formula & symmetry & case & method & remark & result & experiment \\
\hline
Mg4GeSiO8 & P3m1 & neutral Si-on-Mg antisite (site 1 of 2), 28-atom cell & PBE0@PBE & - & calculated ε(lowest unoccupied) − ε(highest occupied) 2.747 eV & - \\
(11-20)-oriented In2AlAs2Sb surface & P3m1 & 8.7 Å thick & PBE+D3(BJ) & doubtful: it includes the strain energy of another functional's geometry & surface energy 0.67 J m⁻² & - \\
zinc-blende AlAs & F-43m & (110) surface, 6.0 Å film & vdW-DF & - & valence band maximum below the vacuum level 5.38 eV & AlAs (F-43m): ionisation energy 6 eV \\
SnGeSiN4 & - & (100) surface slab, thickness ≈ 14 Å, indices referred to the ordered cell, Hf substituted for the outermost Sn & PBEsol & - & work function φ 4.31 eV & - \\
β-LiGaO2 & - & manganese-for-lithium substitution (Mn_Li), 1 of 8 replaced & mBJ & doubtful: the moment doesn't fit the electron count, so bands are partly filled on this k-mesh & cell spin magnetic moment 5.037 μ_B; max. atomic spin moment ms 4.463 μ_B & - \\
YCdInO4 & R3m & neutral native oxygen interstitial (O_i), calculated in a cell of 28 atoms & RPBE & - & calculated largest energy gap near the Fermi level 1.274 eV; calculated ε(lowest unoccupied) − ε(highest occupied) 1.274 eV & - \\
HfRu & - & (110) film, about 9 Å thick, with Al for the outermost Hf & vdW-DF-cx & - & work function φ 4.71 eV & - \\
Cd6MgSeTe6 & Cm & - & PBE & - & cell length a 20.12 Å; unit-cell edge length b 4.633 Å; lattice constant c 11.33 Å; conventional-cell β 111.9 deg & - \\